Computed values

When orthorhombic IrScH$_3$ (Cmcm, no. 63) is calculated with r²SCAN, the interband ε$_2$ averaged over 800–2500 nm is 2.9.
We ran r2SCAN+rVV10 on orthorhombic BiHf (Pmmn, no. 59) and found that its interband ε$_2$ averaged over 800–2500 nm is 14.
When orthorhombic CuCa$_2$Si (Amm2, no. 38) is calculated with r²SCAN, the interband ε$_2$ averaged over 800–2500 nm is 16.
When cubic AuCa$_6$Sr$_2$ (Fm$\bar{3}$m, no. 225) is calculated with r²SCAN, the interband ε$_2$ averaged over 800–2500 nm is 24.